DFT results

Q: What does HSE06 hybrid DFT give for Pu₂Ni₂In in #127 (remark: not the ground state)?
A: The electronic DOS in a window of about ±0.2 eV centered on the Fermi energy is 0.491 states/eV per atom, the spin polarization ratio near the Fermi energy is 18.74 % and the maximum spin magnetic moment on a single atom is 4.704 μB.

Q: What does HSE06 hybrid DFT give for Mg₃CdS₃Se in #47?
A: The effective mass of electrons is 0.28 m0.

Task: estimate the DFT (PBEsol) result for a (001)-oriented surface of AgSn₂Bi in #63 (8.5 Å film).
Answer: specific surface energy 0.56 J m⁻²

Q: What does PBEsol+SOC give for HfTiAu₂ in #12?
A: The calculated band gap is 0.00 eV.

Task: estimate the WC result for a (110)-oriented surface of CoAgCu₄ in #99 (5.5 Å film) (remark: doubtful: it includes the strain energy of another functional's geometry).
Answer: specific surface energy 1.95 J m⁻²

Task: estimate the HSE06 hybrid DFT result for CsB₂TaO₆ in #31.
Answer: calculated max. energy gap near EF 5.054 eV and calculated ε(lowest unoccupied) − ε(highest occupied) 5.054 eV

Q: What does r2SCAN meta-GGA give for a (101̄0)-oriented film of Ca₃PtAl₃Sn₂ (about 12 Å thick (on the ordered crystal's own axes), with Li for the outermost Ca)?
A: The calculated band gap is 0.00 eV.

Q: What does MS0 give for a (100)-oriented surface of In₃GaAl₂N₆ in #5 (5.0 Å film)?
A: The ionisation energy is 5.12 eV.

Task: estimate the SOGGA result for a two-dimensional (2D) nanosheet of V₂MnBr₆ in #12 (1 layer) (remark: not the ground state).
Answer: ionisation energy 4.47 eV

Q: What does r2SCAN+rVV10 give for Zr₄VIrGa₂ in #139 (remark: doubtful: it includes the strain energy of another functional's geometry)?
A: The enthalpy of formation is -0.51 eV per atom.

Q: What does DFT (PBEsol) give for Rh₂BiPS₂ in #4?
A: The mh* (harmonic average over directions) is 0.436 m0, the median energy of optical transitions is 2.459 eV and the mixing energy relative to RhBiS and RhPS in the P213 structure is 108.9 meV per atom.

Task: estimate the LDA+U result for a (110)-oriented surface of CmO₂ in #225 (9.5 Å film) (remark: doubtful).
Answer: work function Φ 5.15 eV

Q: What does DFT (PBEsol) give for a (110)-oriented surface of Hf₄MnRh₃ in #123 (6.8 Å film)?
A: The specific surface energy is 2.02 J m⁻².

Q: What does DFT (PBEsol) give for Mg4Pd9AuP4 in Cm (far pair)?
A: The electronic DOS in a window of about ±0.4 eV centered on the Fermi energy is 0.266 states/eV per atom.

Task: estimate the DFT (PBEsol) result for KNaRu₂O₆ in #15 (remark: not the ground state).
Answer: unit cell dimension a 8.172 Å, unit-cell parameter b 13.35 Å, c 6.983 Å, D_calc 3.209 g/cc, avg. NN distance rNN 1.934 Å and β angle of the conventional unit cell 101.8 °

Q: What does r2SCAN+rVV10 give for a neutral Mg-on-Ca antisite (Mg_Ca) (next to 3 Ag, 6 Ca and 5 Mg) in Ca₃Mg₂Ag in #12 (36-atom cell)?
A: The electronic DOS in a window of about ±0.4 eV centered on the Fermi energy is 0.706 states/eV per atom.